Computed values

formula & system & theory & remark & initial-state term of ΔE$_{B}$(Ti 2p3/2) relative to Ti attached to 4 Cl in TiCl$_{4}$ gas [eV] \\
\hline
GaAs(110) (clean surface) & Ti atom (bonded to 4 Cl, and to As of the surface) of intact adsorbed TiCl4, θ = 0.74 nm⁻² & r2SCAN ΔSCF on r2SCAN+rVV10 geometries & not checked against measurements; less sure for a transition metal in a compound & -0.78 \\